First-principles data

crystal & space group & case & functional & E$_{vac}$ − E$_{CBM}$ [eV] \\
\hline
MoSTe & #8 & 2D form, 1-layer-thick film & PBE+D2 & 3.86 \\